HISS run on extra Ga atom at an interstitial site near the amorphous HfO2/amorphous InGaZn4O7 interface, 0.1 Å from interface 2 in a-HfO2, bonded to 5 O for q = +3 and to 5 O for q = +1 (remark: one site in one model; one charge is only metastable; the same calculation in HSE06 missed its lab check) finished: (+3/+2) charge transition level above the a-InGaZn4O7 VBM = 4.69 eV, (+3/+1) charge transition level above the a-InGaZn4O7 VBM = 3.70 eV
HSE06 run on interstitial F near the interface of amorphous Al2O3 on amorphous InGaZn4O7, 0.1 Å into the amorphous Al2O3 from interface 1, bonded to 1 Al + 1 Zn at charge +1, bonded to 2 Al at charge -1 (remark: one site in one model; a metastable level; the glass itself may hold the carrier; includes a wider rearrangement of the stack; the defect moves or rebonds away from this site; not converged with the cell's size; this method missed its lab check) finished: (0/-1) charge transition level above the a-InGaZn4O7 VBM = 0.61 eV, separation between the amorphous InGaZn4O7 conduction-band edge and the 0/-1 trap level, E_C − E_t = 1.86 eV, (0/-1) charge transition level above the a-Al2O3 VBM = 0.47 eV, separation between the amorphous Al2O3 conduction-band edge and the 0/-1 trap level, E_C − E_t = 4.97 eV